According to BLYP, CdMg₅ [Amm2] has an E_f of -0.05 eV atom⁻¹. At the SevenNet-l3i5 (machine-learned potential) level, In₂Sb₄O₈BrCl [I4/mmm] shows an E_f of -1.32 eV atom⁻¹. According to hybrid DFT (HSE06), Bi₄CuPd₃Sr₂ [P4̄m2] (remark: doubtful: it includes the strain energy of another functional's geometry) has an E_f of -0.65 eV atom⁻¹. At the vdW-DF-cx level, SnCoF₆ [I4/m] (moments aligned ferromagnetically) (remark: doubtful: it includes the strain energy of another functional's geometry) shows an E_f of -2.20 eV atom⁻¹. At the SCAN level, Hg₃MgSe₃Te [Pmm2] shows an E_f of -0.31 eV atom⁻¹. According to TM, InLa₅Se₄ [I4/m] (remark: doubtful: it includes the strain energy of another functional's geometry) has an E_f of -1.72 eV atom⁻¹. According to DFT-PBEsol, CuAg₃ [Pmmn] has an E_f of 0.08 eV atom⁻¹. At the DFT-PBEsol level, V₃C [Pnma] shows an E_f of -0.37 eV atom⁻¹. According to MACE-MPA-0 (machine-learned potential), NiPtIr₂ [Cmcm] has an E_f of 0.09 eV atom⁻¹. According to DFT-PBEsol, Pd3Ga7 [Im-3m] has an E_f of -0.46 eV atom⁻¹. At the DFT-PBEsol level, Al₃Ir₄Fe [P4/mmm] shows an E_f of -0.68 eV atom⁻¹. According to rMS-RPBEl, Y₆Mg₂N [Fm3̄m] has an E_f of -0.37 eV atom⁻¹. According to PET-OMat-S (machine-learned potential), ScPS2Se2 [P1] has an E_f of -0.75 eV atom⁻¹. According to LAK, TiRh2Al [P4/mmm] (remark: doubtful: it includes the strain energy of another functional's geometry) has an E_f of -0.96 eV atom⁻¹. According to DFT-PBEsol, ZnGaCuPt [F4̄3m] has an E_f of -0.35 eV atom⁻¹. At the DFT-PBEsol level, Ag₂LiSbCl₆ [R3] shows an E_f of -0.90 eV atom⁻¹. At the PET-OMAD-S (machine-learned potential) level, BiInPd₂Zr₂ [I4̄2d] shows an E_f of -0.62 eV atom⁻¹. According to mBEEF, Ga₅In₃P₇Sb [Pm] (remark: doubtful: it includes the strain energy of another functional's geometry) has an E_f of -0.29 eV atom⁻¹. At the AM05 level, Bi₂CuAuO₂Se₂ [P4̄m2] (remark: doubtful: it includes the strain energy of another functional's geometry) shows an E_f of -0.54 eV atom⁻¹. At the DFT (r2SCAN) level, GaZn₂Zr [P6₃/mmc] shows an E_f of -0.18 eV atom⁻¹. At the PET-OMAD-S (machine-learned potential) level, Re2Ti2S3Te5 [P3m1] (remark: doubtful: it includes the strain energy of another functional's geometry) shows an E_f of -0.36 eV atom⁻¹. According to BEEF-vdW, ZnHg₂Te₃ [P3̄m1] has an E_f of 0.01 eV atom⁻¹. According to hybrid DFT (HSE06), NbCoNi2Al4 [P4/mmm] (remark: doubtful: it includes the strain energy of another functional's geometry) has an E_f of -0.53 eV atom⁻¹. According to DFT (LDA), InAu2Sb [P21/m] (remark: doubtful: it includes the strain energy of another functional's geometry) has an E_f of -0.12 eV atom⁻¹. According to RPA@r2SCAN, SrHF [P4/nmm] has an E_f of -2.40 eV atom⁻¹. According to MS0, Pt₄Nb₃TaSi₄ [Pm] (remark: doubtful: it includes the strain energy of another functional's geometry) has an E_f of -0.77 eV atom⁻¹. At the MACE-MPA-0 (machine-learned potential) level, AlScO₃ [R3̄] shows an E_f of -3.35 eV atom⁻¹. According to MACE-MPA-0+D3(BJ) (machine-learned potential), C₆H₁₂N₄O₈Si [P1̄] (remark: doubtful: it relaxed to a cell whose proportions differ from the given one's by over 8%) has an E_f of -0.53 eV atom⁻¹. According to DFT-PBEsol, Li2US3 [C2/m] has an E_f of -1.38 eV atom⁻¹. At the DFT-PBEsol level, Au₅Ba [P6/mmm] shows an E_f of -0.44 eV atom⁻¹. At the PET-MAD-S 1.6 (machine-learned potential) level, Sn₃Cu₁₂Sb [Fmm2] shows an E_f of 0.05 eV atom⁻¹. According to DFT-PBEsol, TiMg₂GeO₆ [C2/m] has an E_f of -2.53 eV atom⁻¹.